[r²SCAN+rVV10] HfRh6Si4 (space group P-6m2), Ru dopant on a Rh site (5-fold site), 1 in every 18 substituted: electronic density of states near the Fermi level (within about 0.4 eV) = 0.381 states/eV per atom